{"formula": "Sr2GeAs2", "sg": "P21/c, #14", "xc": "HSE06 hybrid DFT", "50th-percentile optical transition energy [eV]": 3.666}
{"formula": "Ti5MoMn6", "sg": "Immm, #71", "xc": "HISS", "D(E) averaged from about 0.4 eV below to about 0.4 eV above EF [states/eV per atom]": 0.748}
{"formula": "A15 Nb3Al", "sg": "Pm-3n", "case": "Cd substituting for Nb, 1 in 24", "xc": "HSE06 hybrid DFT", "D(E) averaged from about 0.4 eV below to about 0.4 eV above EF [states/eV per atom]": 0.732}
{"formula": "WMoSe3Te", "sg": "P-3m1, #164", "xc": "DFT-LDA", "calculated largest gap near EF [eV]": 0.730, "calculated energy separation between the highest filled and lowest empty states [eV]": 0.730}
{"formula": "IrPt2Sn4", "sg": "R-3m, #166", "xc": "r2SCAN meta-GGA", "unit cell dimension a [angstrom]": 4.244, "lattice parameter c [angstrom]": 28.29, "density ρ [g/cm^3]": 11.93, "mean nearest-neighbour (NN) spacing [angstrom]": 2.689, "minimum interatomic distance [angstrom]": 2.654}
{"formula": "Cu2ZrSSeTe", "sg": "C2/m, #12", "xc": "r2SCAN meta-GGA", "calculated Eg (direct) [eV]": 0.572}
{"formula": "ThCr2Si2-type NdCo2P2", "case": "(101) slab, 7.1 Å film", "xc": "DFT (PBEsol)", "mean nearest-neighbour (NN) spacing [angstrom]": 2.299, "film thickness t from the outermost nuclear positions [angstrom]": 6.025, "minimum interatomic distance [angstrom]": 2.120}
{"formula": "Ti5TaSb2", "sg": "P-4m2, #115", "case": "neutral titanium-on-antimony antisite, 32-atom cell, from the pure elements", "xc": "r²SCAN+SOC", "remark": "doubtful: it includes the strain energy of another functional's geometry", "E_f [eV]": 1.40}
{"formula": "tungsten(IV) telluride", "sg": "P-6m2, #187", "case": "two-dimensional structure, 2 layers", "xc": "vdW-DF-cx", "orientationally averaged effective hole mass (harmonic average) [m_e]": 0.435}
{"formula": "AlInCu", "sg": "Ima2", "xc": "DFT (PBEsol)", "reflectance (589 nm) [%]": 79.87, "optical constant k at λ = 589 nm": 6.212, "real part of the complex refractive index at 193 nm": 0.457, "optical constant k at λ = 193 nm": 2.033}
{"formula": "AuGeAs2", "sg": "I-42d, #122", "case": "neutral missing arsenic atom, 32-atom cell", "xc": "DFT (PBEsol)", "D(E) averaged from about 0.4 eV below to about 0.4 eV above EF [states/eV per atom]": 0.430}
{"formula": "Cu7Zn", "sg": "Fm-3m, #225", "case": "gallium incorporated on the zinc sublattice, 1 in 4", "xc": "OFR2", "D(E) averaged from about 0.4 eV below to about 0.4 eV above EF [states/eV per atom]": 0.291}
{"formula": "AgZnIn", "sg": "P3m1, #156", "xc": "DFT-LDA", "D(E) averaged from about 0.4 eV below to about 0.4 eV above EF [states/eV per atom]": 0.317}
{"formula": "La4BiAsSe2", "sg": "P2/m", "case": "neutral Se vacancy (site 1 of 2), 32-atom cell, from the pure elements", "xc": "HSE06 hybrid DFT", "remark": "doubtful: it includes the strain energy of another functional's geometry", "E_f [eV]": 4.74}
{"formula": "TaNbMoAl9", "sg": "Cm, #8", "case": "neutral tantalum-on-aluminum antisite (next to 8 Al, 3 Mo and 1 Ta), 36-atom cell, from the pure elements", "xc": "DFT (PBEsol)", "E_f [eV]": 1.65}
{"formula": "Mg5Zn", "sg": "R32, #155", "case": "gallium incorporated on the zinc sublattice, 1 in 8", "xc": "r2SCAN meta-GGA", "D(E) averaged from about 0.4 eV below to about 0.4 eV above EF [states/eV per atom]": 0.314}
{"formula": "AsS2", "case": "neutral arsenic-on-sulfur antisite (next to 1 S) in a sheet, 30-atom cell", "xc": "vdW-DF2", "remark": "doubtful", "vacuum work function [eV]": 5.64}
{"formula": "Sr5InAl8", "sg": "R-3m, #166", "xc": "r²SCAN+SOC", "D(E) averaged from about 0.4 eV below to about 0.4 eV above EF [states/eV per atom]": 0.416}
{"formula": "Ag2AuVS4", "sg": "I-42m", "case": "(100) surface, 11.1 Å film", "xc": "HSE06 hybrid DFT", "remark": "doubtful: it includes the strain energy of another functional's geometry", "surface energy σ [J m⁻²]": 0.12}
{"formula": "BaGa4Al3", "sg": "P4/mmm", "xc": "HSE06 hybrid DFT", "formation energy per atom [eV/atom]": -0.24}
{"formula": "Co3Al", "sg": "Fm-3m", "xc": "PBEsol+DMFT", "largest long-lived d-shell local moment in the paramagnetic state [μB]": 1.590, "highest instantaneous on-site magnetic moment of the d electrons [μB]": 1.868}
{"formula": "U2BiN2", "sg": "I4/mmm, #139", "case": "(101) slab, 3.7 Å film", "xc": "DFT (PBEsol)", "surface energy σ [J m⁻²]": 1.36}
{"formula": "AgP2F12", "sg": "P-1, #2", "case": "two-dimensional structure, 2 layers", "xc": "HSE06+D3(BJ)", "D(E) averaged from about 0.2 eV below to about 0.2 eV above EF [states/eV per atom]": 0.303}
{"formula": "PbAl2ZrO6", "sg": "R3, #146", "xc": "r2SCAN meta-GGA", "unit cell dimension a [angstrom]": 5.271, "lattice parameter c [angstrom]": 13.45}